First-principles data

compound; space group; system; method; remark; result
clean Si(111)-2×2 with adatoms; -; "reaction H2Se(g) → SeH* + H* (dissociative adsorption; SeH goes to the Si adatom and H to the Si rest atom) at an adatom and the nearest rest atom (bare Si and bare Si), 1.54 nm² cell"; r²SCAN+rVV10; -; ZPE correction to the reaction energy, separated reactants → product 0.09 eV
bare tungsten (110) substrate; -; band of the symmetric C-H stretch of CH3 bonded to C (2 modes per cell) at the reacting site after the step Ru(dmbd)(CO)3 → Ru(dmbd)(CO)2* + CO* (dmbd = 2,3-dimethylbutadiene), 1.1 nm² cell; PBEsol; the product may have lower forms; average length of the bonds undergoing the stretching vibration 1.107 Å
beta-Ga2O3; C2/m; C on O's site next to Sn on Ga's site, in its lowest form at each charge; r2SCAN; not checked against measurements; "relaxation volume in charge state +1 with the Fermi level at the valence band maximum 11.3 Å3; ΔV_rel (q = +1, EF = EC) 18.5 Å3; slope of defect formation energy vs. (001) biaxial tensile strain, charge state +1, Fermi level at VBM -344 meV/%; formation energy strain slope, uniaxial tension ∥ [100], q = +1, EF − E_VBM = 0 -128 meV/%"
hydrogen atom adsorbed on Al/Ni-terminated NiAl (110) at a PF3 precoverage of 3.2 per nm²; -; 0.94 nm² cell; rev-vdW-DF2; -; "shortest adsorbate-to-substrate H–Ni bond distance 1.69 Å; shortest adsorbate-to-substrate H–Al bond distance 2.00 Å"
aqueous reaction of HF2⁻ and NH4⁺ with Si(OH)F2-NHSiH3 (a model cluster for Si3N4) that breaks the Si–N bond; -; 3 further explicit waters, etchant at 1 mol/L, its parts already together, associative path; LC-ωPBE-D3(BJ)/SMD//B3LYP-D4; this method missed its lab check; "complexation free energy at 25 °C (reactant complex minus separated reactants) 13.6 kJ/mol; free energy of the Si–F bond-forming transition state TS1 relative to the isolated reactants at 25 °C 33.9 kJ/mol; ΔG of the first intermediate (adduct) vs. separated reactants at 25 °C 6.6 kJ/mol; TS2 free energy vs. free reactants (2 H transfers, 25 °C) 16.1 kJ/mol; ΔG of the second intermediate vs. separated reactants (adduct, 25 °C) -5.6 kJ/mol; free energy of the Si–O bond-forming transition state TS3 relative to the isolated reactants at 25 °C 20.5 kJ/mol"
adsorbate-free Ru(10-10) surface; -; ordered monolayer of the phosphonic acid C12H27O3P (R-PO(OH)2 → RPO3H* + ½ H2, R = dodecyl), 4.36 molecules per nm², 1 per cell; rev-vdW-DF2; "this kind of calculation missed its lab check; such changes were mostly too negative"; work function change upon coating -1.55 eV
amorphous In-Ga-Zn oxide (In:Ga:Zn = 2:1:3); -; Zn atom (bonded to 4 O at 1.91 to 2.16 Å), defect-free, quenched sample 5; HSE06 on r²SCAN geometries; "such values missed their lab check; a learned potential made the glass"; ⁶⁷Zn NMR quadrupolar coupling parameter C_Q 33.7 MHz
one Mn adatom on a (101) α-cristobalite SiO2 slab with 4.9 F atoms/nm²; -; unreacted with the surface; rev-vdW-DF2; the same calculation in r2SCAN+rVV10 missed its lab check; E_bind vs. free atom (> 0 if bound) 0.14 eV